DFT results

[HSE06-D3(BJ)//r²SCAN+rVV10] Ge(111) surface with each topmost Ge atom bonded to one F atom, etch step (*Ge)3GeF + H(g) → (*Ge)2GeHF + *Ge• (H• breaking the Ge-Ge back bond), in-plane cell area of 1.25 nm² (remark: its electronic state is in doubt; its k-points omit Γ, so the gap may be too wide): computed band gap of the thin slab with adsorbed products, including surface states = 0.52 eV
[optB88-vdW//rev-vdW-DF2] reaction Ti(N(CH3)2)4* + H* → Ti(N(CH3)2)3* + HN(CH3)2* on Si/Ti-terminated C54-TiSi2(131) (axes a < b < c) (remark: this method puts whole depositions too far uphill): ΔE of reaction with adsorbates at infinite separation = -1.79 eV
[PBEsol + non-self-consistent spin-orbit coupling on rescaled r²SCAN geometries] Al2Au (space group Fm-3m) (remark: not checked against measurements): ballistic conductance per cross-sectional area of the bulk crystal for [10-1] transport at room temperature = 0.666 ×10¹⁵ S/m²
[PBEsol on HSE06 geometries] HfO2/nitrided SiO2 on Si(001), model's 3 Hf atoms bonded to five O and two N in the amorphous HfO2 in a stack (remark: atoms' shifts narrowly missed their lab check; one small model of the interface; the frozen core made Hf's shifts 21% too large in test molecules): average initial-state Hf 4f core-level shift relative to the mean binding energy inside the amorphous HfO2 = 0.06 eV, min. initial-state Hf 4f CLS (vs. a-HfO2 interior average) = -0.23 eV, maximum Hf 4f binding-energy shift in the initial-state approximation, referenced to the mean in the amorphous HfO2 interior = 0.34 eV
[r²SCAN+rVV10] bilayer of BiTeI (Te-Bi-I from the bottom) in AbC CbA stacking, stacking sequence read from the bottom up, capital letters denote anions (remark: not checked against measurements): energy measured from that of the AbC AcB stacking sequence = 86.97 meV per unit cell, interlayer distance between facing atomic planes = 4.078 Å, potential step ΔV (upper minus lower vacuum) = -740.9 mV
[r²SCAN on HSE06 geometries] monoclinic HfO2 (space group P21/c), pair made of lithium at an interstitial site and lutetium substituting for hafnium, charge +1, spin 1/2, about C1 symmetry, nucleus: Lu with 7 O at 2.18 to 2.31 Å and 1 Li at 2.60 Å, part of the defect, 2.31 Å from the atom with the most spin (remark: the isotropic part lacks core polarization): A_iso(¹⁷⁵Lu) = -16.3 MHz, anisotropic ¹⁷⁵Lu hyperfine constant b (A∥ = a + 2b) = 1.50 MHz
[r²SCAN with half a core hole] a-GaZnO (Ga:Zn = 1:5), O atom (neighbours Ga at 1.85 Å (which has 4 O), Zn at 1.97 Å (4 O), Zn at 2.01 Å (4 O), Zn at 2.03 Å (3 O); 3.35 Å from the defect) at an O vacancy (charge 0; the missing O was bonded to 4 Zn; nearest metals Zn at 1.5 Å, Zn at 1.7 Å, Zn at 2.4 Å, Zn at 2.9 Å and Zn at 3.0 Å) (remark: such values missed their lab check; a learned potential made the glass; includes a lasting rearrangement of the glass): O K-edge NEXAFS onset shift referenced to the same atom without the defect = -0.18 eV, defect-induced shift of the same atom's O K-edge absorption centroid = -0.10 eV
[LC-ωPBE-D3(BJ)/SMD//B3LYP-D4] the aqueous cleavage of the Si-O bond of SiH(CH3)2-OSiH3 (a cluster model of a silylated oxide or low-k film) by HF, 3 further explicit waters, etchant at 1 mol/L, associative path (remark: this method missed its lab check; in ωB97M-V/SMD it lies below a neighboring minimum, so is no barrier from that side): Gibbs activation energy ΔG‡ of TS1 measured from the separate reactants (2 H transfers with formation of the Si-F bond, 25 °C) = 81.0 kJ/mol
[r²SCAN ΔSCF on r²SCAN+rVV10 geometries] clean (100) surface of TiN, Hf atom (bonded to 10 C and 2 Cl) of intact adsorbed HfCp2Cl2, adsorbate coverage of 0.86 per nm² (remark: not checked against measurements; a charge-transfer final state, so the main line may lie higher; less sure for a transition metal in a compound): core-level Hf 4f7/2 binding-energy shift (relative to Hf bonded to 2 Cl and 10 C in gaseous HfCp2Cl2, after adding the adsorbate-free surface's work function) = -3.77 eV, final-state (screening) part of the Hf 4f7/2 shift (relative to Hf bonded to 2 Cl and 10 C in gaseous HfCp2Cl2, after adding the adsorbate-free surface's work function) = -3.23 eV
[r²SCAN+rVV10] (2×2) reconstruction of clean GaAs(111)B, reaction PH2C(CH3)3(g) → PHC(CH3)3* + H* (dissociative adsorption) at two atoms of one trimer (bare As and bare As), surface supercell of 1.66 nm²: zero-point energy correction to the activation energy from the adsorbed state = -0.10 eV, change in the transition-state energy on including ZPE, versus separated reactants = -0.09 eV, change in zero-point energy on adsorption, before reaction = 0.00 eV, change in the product's energy relative to the separated reactants on including ZPE = -0.02 eV
[TASK on r²SCAN+rVV10 geometries] shorted MIM capacitor with a wurtzite AlN(0001) dielectric and Pt(111) electrodes, 8 cation planes thick, fcc Pt strained to fit the film, single domain, with 1/3 O added for each outermost cation at its top interface (remark: not checked against measurements; an electrode reconstructed; an interface reacted): Φ_Bn(P↑) − Φ_Bn(P↓), averaged over both interfaces = -0.69 eV
[DFT (PBEsol)] tetragonal (P42/nmc) HfO2 co-doped with La on 3.12% and Y on 3.12% of the cation sites, with compensating vacancies on 1.56% of the O sites, zero pressure, one Hf30LaYO63 SQS (remark: the same calculation in r2SCAN+rVV10 missed its lab check; the tetragonal cell is distorted, and is tetragonal only on average): energy referenced to the polar Pca21 structure = 19.1 meV per formula unit
[ωB97M-V/C-PCM//B3LYP-D4] H3PO4-mediated Ge–O bond scission in the GeO2 model cluster Ge(OH)3-OGe(OH)3 in water, explicit solvation by 6 further H2O, 1 mol dm⁻³ etchant, by an associative mechanism (remark: this method missed its lab check): complexation free energy at 25 °C (reactant complex minus separated reactants) = 29.0 kJ/mol, first transition-state free energy referenced to the reactants at infinite separation (germanium–oxygen bond formation, 25 °C) = 56.8 kJ/mol, Gibbs free energy at 25 °C of adduct intermediate Int1 referenced to the infinitely separated reactants = 43.9 kJ/mol, G(INT2, adduct) − G(separated reactants) at 25 °C = 26.9 kJ/mol, Gibbs free energy of the product complex relative to the separated reactants at 25 °C = 14.2 kJ/mol
[rev-vdW-DF2//r²SCAN+rVV10] Si(110) surface with its remaining dangling bonds terminated by H, reaction BH3(g) → BH2* + H* (dissociative adsorption) at two bonded surface atoms (bare Si and bare Si), surface supercell of 1.25 nm² (remark: r2SCAN+rVV10 missed its lab check on barriers; a higher saddle may lie on the way; the saddle covers only a later part of the step; the saddle covers only part of the step): reverse activation barrier E_a(rev) = 0.33 eV
[HISS] zinc-blende SiC, copper substituting for silicon, net magnetization 3 μB (q = 0), 2 μB (q = -1) (remark: the spin is unsure; from an extrapolated curve; such barriers missed their lab check, and real ones can be far lower): E_b,n (classical, CC diagram, q = 0 before capture) = 0.70 eV
[DFT (PBEsol)] diffusion of the pair of substitutional Ti and a vacancy on Rh sites along the Σ3 (112)[1-10] symmetric tilt grain boundary in CsCl-type RhAl (remark: not checked against measurements; not relaxed in its magnetic state): energy change on moving the defect from bulk RhAl to the boundary (negative if energetically favourable) = -0.90 eV
[HSE06 hybrid DFT] amorphous Al2O3 on an amorphous InGaZnO4 substrate, Ga atom (bonded to 3 O at 1.79 to 1.83 Å and 1 F at 1.91 Å; bonded to the added F; 0.4 Å into the amorphous InGaZnO4 from the interface) at an O vacancy with added F (charge +1; 0.9 Å into the amorphous Al2O3 from the interface) in a stack (remark: one small model of the interface; includes a wider rearrangement of the stack; atoms move off their sites): ground-state intrinsic atomic orbital charge q_IAO of Ga = 1.17 e
[r²SCAN+rVV10//rev-vdW-DF2] reaction (Cp)* → cyclo[CCHCHCHCH]* + H* on Mo/N-terminated β-Mo2N(001) (remark: not checked against measurements): ΔE of reaction with adsorbates at infinite separation = -0.19 eV
[r²SCAN on HSE06 geometries] alpha-quartz SiO2 (space group P3221), pair made of sulfur substituting for oxygen and aluminum substituting for silicon, charge 0, spin 1/2, about C1 symmetry, nucleus: O with 1 Si at 1.59 Å and 1 Al at 1.71 Å, 2.85 Å from the atom with the most spin (remark: in a test radical the isotropic part was over 25% off the all-electron value): ¹⁷O isotropic hyperfine coupling constant = -16.5 MHz, ¹⁷O anisotropic HFCC A_aniso (A∥ = A_iso + 2A_aniso) = -10.1 MHz
[rev-vdW-DF2] the reaction Ta(CH3O)(NH2)* → Ta(CH3O)* + NH2* on N-terminated ε-TaN(10-11) (remark: this method missed its lab check): reaction barrier measured from the adsorbed reactant = 0.68 eV
[r2SCAN meta-GGA] Ti2CN (space group I41/amd), Mg migration by the vacancy mechanism, an ordered alloy, on Ti's site, paired with a vacancy of Ti: QTAIM (Bader) net atomic charge of Mg at the saddle point = 1.69 e, Mg magnetic moment at the saddle point = 0 Bohr magnetons, V_rel (saddle point) = 5.8 Å^3, shortest Mg–N separation in the transition-state geometry = 2.07 Å, shortest Mg–C separation in the transition-state geometry = 2.11 Å, shortest Mg–Ti separation in the transition-state geometry = 2.48 Å
[r2SCAN meta-GGA] an α-In2Se3-type monolayer of AlInS2Se (S-Al-Se-In-S from the bottom), relaxed from a polar start, fourfold metal below and sixfold above (remark: not checked against measurements; another form is lower than the polar one): unit-cell parameter = 3.797 Å, geometric thickness (between the outermost planes of atomic centers) = 6.22 Å, vertical position of the middle anion relative to the mean of the two metal heights (positive up) = 0.249 Å, OOP 2D polarization (positive when pointing up) = -16.54 pC/m, electrostatic potential offset of the upper vacuum from the lower vacuum = -1.868 V
[rev-vdW-DF2 + harmonic transition-state theory] diffusion of subsurface O toward the stepped Ir(211) surface, 15.1 O/nm² adlayer (11 per cell), initial state: weakest-bound atom at its most stable site up to 2.15 Å deep, final state: at its most stable surface site, others adsorbed throughout (remark: not checked against measurements): log₁₀ rate constant (s⁻¹) at 200 °C = -11.7, log₁₀ rate constant (s⁻¹) at 300 °C = -7.4, log₁₀ rate constant (s⁻¹) at 400 °C = -4.3
[HSE06 at r²SCAN's lattice] MgO, oxygen self-interstitial, charge -2, Td symmetry, local vibrational mode: the only one, 3-fold degenerate (remark: its lab check passed, but had no case like this): harmonic vibrational wavenumber = 830 cm-1